Simulation summary

Compound  Space group  Method  Remark  Mixing enthalpy with respect to Fm-3m RbBr and Fm-3m AgBr [meV/atom]
Ag3Br4Rb  Pm-3m, #221  DFT (LDA)  doubtful: it includes the strain energy of another functional's geometry  146.7